- tetragonal CuInSnS4 (I-4, #82): optB88-vdW θD^el 171.2 K
- cubic Ba2AlVO6 (Fm-3m, #225): DFT (PBEsol) mass per unit volume 6.358 g/cm³, average distance from each atom to its closest neighbor 2.085 Å, lattice parameter along the a axis 7.767 Å, mean distance d_avg of the 12 nearest atoms from the Ba site 2.746 Å
- cubic InCdF3 (Pm-3m, #221), on the lattice of InZnF3: DFT (LDA) calculated energy gap 2.5 eV
- triclinic V2AlZn2 (P1, #1): HISS calculated energy gap 0.0 eV
- trigonal Si5C (P3m1, #156), -1.6% biaxial strain in the (0001) plane: MACE-MPA-0 (machine-learned potential) volume 17 Å^3/atom
- alpha-SnS, -2.25% biaxial strain in the (001) plane: DFT (PBEsol) (remark: doubtful: it relaxed to a cell whose proportions differ from the given one's by over 8%) elastic strain energy 4.609 meV atom⁻¹, mean in-plane stress σ∥ (positive = tensile) -1.366 GPa
- monoclinic Sr6SeSTe4 (C2/m, #12): MACE-MPA-0 (machine-learned potential) ΔEf -1.9 eV/atom
- monoclinic ordered ZnGa0.5Al0.5 (C2/m, #12), at 8 GPa: HISS D(E) averaged from about 0.2 eV below to about 0.2 eV above EF 0.247 states/eV per atom, average Fermi velocity 15.84 10⁵ m/s